{"compound": "clean Ru(0001) surface after addition of 11.9 O/nm²", "system": "recoil ejection of RuO from the surface, collective kick of the RuO unit (shared ligands in) along the surface normal, outward, 9 Ru–Ru, 2 Ru–O and 2 O–Ru bonds to the surface, Ru at −1.20 Å relative to the highest atom, 0.76 nm² cell, 0 K", "method": "DFT (r2SCAN)", "average Ru-Ru bond length to the surface before the kick [Å]": 2.69, "mean Ru-O bond length between it and the substrate before the kick [Å]": 1.98, "mean O-Ru bond length between it and the substrate before the kick [Å]": 1.99, "Ru-O bond length within the group before the kick [Å]": 1.98, "net Bader charge on the group before the kick [e]": -0.03, "initial Bader charge of the Ru recoil atom [e]": 0.71}